r2SCAN+rVV10 predicts that NaCl-type AlN with 8.33% Li and 16.7% Si substitution on the cation sublattice (cell and ions relaxed to zero stress, single Al₃₆Si₈Li₄N₄₈ SQS cell) (remark: not checked against measurements) has an a-axis lattice constant of 4.014 Å. r2SCAN ΔSCF on HSE06 geometries gives an Al atom (bonded to 4 O at 1.76 to 1.84 Å; 3.2 Å from the defect's centre; 4.8 Å into the amorphous Al2O3 from the interface at the Ga face (0001) of GaN) at interstitial H (charge +1; 2.6 Å into the amorphous Al2O3 from the interface at the Ga face (0001) of GaN) in a stack of Al₂O₃ film on the GaN(0001) substrate (remark: atoms' shifts narrowly missed their lab check; one small model of the interface; the glass has partly ordered; the frozen core made Al's shifts 12% off in test molecules) an Al 2p core-level shift relative to the same atom in the defect-free structure of 0.31 eV. r2SCAN+rVV10 gives the reaction Sr-O + H2 → Sr-H + H-O of one molecule with one Sr-O bond in non-crystalline SrTiO₃ (at one 2.55 Å bond chosen for a low-lying TS, where the attacked Sr has 8 O neighbors and the leaving O has 2 Ti and 2 Sr, at 99°, 118° and 155° to the bond) (remark: this method missed its lab check on reaction energies; a learned potential made the glass; other bonds change too; the search is unsure in glasses with a metal; reducing the cations instead may be far more favourable; the attacked bond doesn't fully break) a reaction Gibbs energy at 25 °C and 1 bar partial pressure of each gas of 0.81 eV, a reaction Gibbs energy at 400 °C and 1 bar partial pressure of each gas of 1.33 eV and a reaction Gibbs energy at 900 °C and 1 bar partial pressure of each gas of 2.02 eV. r2SCAN ΔSCF on r2SCAN+rVV10 geometries gives an O atom (bonded to H and C) of intact adsorbed HCOOH on clean In₀.₅Ga₀.₅As(110) surface (at a coverage of 0.69/nm²) (remark: not checked against measurements; the alloy is an ordered stand-in) a ΔE_B^IS(O 1s) with respect to O bound to H and C in gaseous HCOOH of 0.93 eV.